First-principles data

Task: estimate the PET-OMAD-S (machine-learned potential) result for hexagonal Sc₂CuSnN₄ (scandium copper tin nitride) (space group No. 187).
Answer: E_f -0.61 eV/atom

Q: What does DFT-LDA give for trigonal In₂GaS₄ (indium gallium sulfide) (space group No. 156)?
A: The E_f is -0.58 eV/atom.

Q: What does MACE-MPA-0 (machine-learned potential) give for tetragonal CsMn₂P₂ (cesium manganese phosphide) (space group No. 139)?
A: The E_f is -0.54 eV/atom.

Task: estimate the SevenNet-0 (machine-learned potential) result for rhombohedral Ag3 B1 S3 (space group No. 167) (remark: doubtful: it relaxed to a cell whose proportions differ from the given one's by over 8%).
Answer: E_f -0.19 eV/atom